{"compound": "trigonal ThCu2P2(0001)/cubic AgBr(111) interface", "method": "r²SCAN+rVV10", "work of separation [J/m²]": 1.01, "shortest distance across [Å]": 2.64, "interface dipole [eV]": -0.869}
{"compound": "L12 VRh3(100)/PbFCl-type NdSF(001) interface", "method": "r²SCAN+rVV10", "remark": "this method failed a lab check: work of separation", "work of separation [J/m²]": 2.59}
{"compound": "cubic TiN(100)/tetragonal MoSi2(101) interface, fit 4", "method": "r²SCAN+rVV10", "work of separation [J/m²]": 1.71, "shortest distance across [Å]": 1.95, "contact potential [eV]": -2.29}
{"compound": "tetragonal Sn(100)/hexagonal Zr5Ge3(10-10) interface", "method": "r²SCAN+rVV10", "work of separation [J/m²]": 2.59, "shortest distance across [Å]": 2.93, "contact potential [eV]": 0.558}
{"compound": "rhombohedral KYS2(10-14)/cubic BaSnO3(110) interface, fit 2", "method": "r²SCAN+rVV10", "work of separation [J/m²]": 0.874, "shortest distance across [Å]": 2.24, "interface dipole [eV]": 0.0748}
{"compound": "tetragonal Sn(110)/B2 YAg(110) interface", "method": "r²SCAN+rVV10", "work of separation [J/m²]": 2.07, "shortest distance across [Å]": 2.82, "contact potential [eV]": 1.16}
{"compound": "C2/m Ga2O3(100) on I-4 InPS4(100)", "method": "r²SCAN+rVV10", "work of separation [J/m²]": 0.224, "shortest distance across [Å]": 2.87, "interface dipole [eV]": 0.379}
{"compound": "Th3P4-type Th3Sb4(110)/monoclinic SrAl4O7(001) interface", "method": "r²SCAN+rVV10", "work of separation [J/m²]": 1.44, "shortest distance across [Å]": 2.19, "interface dipole [eV]": 1.85}
{"compound": "monoclinic Li3TaO4(010)/tetragonal BaTiO3(100) interface", "method": "r²SCAN+rVV10", "work of separation [J/m²]": 1.96, "shortest distance across [Å]": 1.98, "interface dipole [eV]": -0.408}
{"compound": "cubic AgCl(110)/monoclinic NdNbO4(010) interface", "method": "r²SCAN+rVV10", "work of separation [J/m²]": 0.627, "shortest distance across [Å]": 2.32, "interface dipole [eV]": 0.315}
{"compound": "orthorhombic PtSi(011)/hexagonal WC(10-10) interface, fit 2", "method": "r²SCAN+rVV10", "work of separation [J/m²]": 2.68, "shortest distance across [Å]": 1.82, "contact potential [eV]": -0.441}
{"compound": "Pm-3m Pd3Sn(100) on I4/mcm Zr2Ni(211)", "method": "r²SCAN+rVV10", "work of separation [J/m²]": 4.51, "shortest distance across [Å]": 2.53, "contact potential [eV]": 1.30}